[PBEsol] B2CS (I-42d), In substituting for B, 1 in 32 (remark: doubtful: the cell isn't fully relaxed): computed widest gap near the Fermi level = 1.015 eV, computed gap between filled and empty levels = 1.015 eV
[LDA] AuIn3Zr4 (P4/mmm), neutral Au antisite on the In site (site 1 of 2), pure-element reservoirs, 32-atom supercell (remark: doubtful: it includes the strain energy of another functional's geometry): defect formation energy = -0.02 eV
[r2SCAN] Nb5PtRu6(001) (Immm), 19.0 Å thin film: density of states within about 0.2 eV of the Fermi level = 0.626 states/eV per atom
[HSE06] ordered W0.5Mo0.5S1.25Te0.75 (P3m1): computed widest gap near the Fermi level = 0.261 eV, computed gap between filled and empty levels = 0.261 eV
[HISS] ordered Zr0.75Ti0.25Se2 (R-3m), isolated sheet, layer count 1: computed smallest direct gap = 1.133 eV
[HSE06] Nb5ScTa3 (Imm2): computed band gap = 0.00 eV
[optB86b-vdW] CLiO2 (P2_1/c), neutral O vacancy defect (site 1 of 2), pure-element reservoirs, 32-atom supercell (remark: doubtful: it includes the strain energy of another functional's geometry): defect formation energy = 5.32 eV
[HSE06] BaMnN3 (Cmcm): computed band gap = 0.00 eV
[HSE06] Cl3InMg (Pm-3m): computed widest gap near the Fermi level = 4.369 eV, computed gap between filled and empty levels = 4.369 eV
[MS1] ZrSn3Se8 (P2/m) (remark: doubtful: it includes the strain energy of another functional's geometry): energy of formation = -0.55 eV/atom
[r2SCAN] BiNSr3 (Pm-3m), As replacing N, on 1 of 7 sublattice sites: substitution energy = 0.24 eV
[HSE06] SrCaPt6Ga4 (P6/mmm): elastic Debye temperature = 313.4 K
[N12] L12 ZrAl3 (Pm-3m), neutral Zr vacancy, 32-atom cell, Al-rich: defect formation energy = 0.15 eV
[LDA] CoPt3 (P4/mmm): density of states within about 0.2 eV of the Fermi level = 1.198 states/eV per atom, mean Fermi velocity = 3.656 10⁵ m/s, spin polarisation near the Fermi level = -17.10 %, largest spin moment on one atom = 1.913 μB; vs measured: CoPt3 (L1_2 ordered, Pm-3m): ordered moment 1.64 μB (for Co, bulk, chemically ordered, polarized neutron scattering)
[r2SCAN] Cu2LaSbSn (Cmme), Pd replacing Cu (5-fold site), on 1 of 12 sublattice sites: lattice constant a = 6.291 Å, lattice constant b = 6.339 Å, lattice constant c = 10.84 Å, mean distance from the doped site to its 5 nearest neighbours = 2.679 Å, change in volume per atom = 0.451 %
[PBEsol] Al4Cu5Ni (P3m1), Si replacing Al (site 1 of 4), doped with 3.57% silicon: lattice constant a = 2.655 Å, lattice constant c = 21.13 Å, mean distance from the doped site to its 12 nearest neighbours = 2.691 Å, change in volume per atom = -0.250 %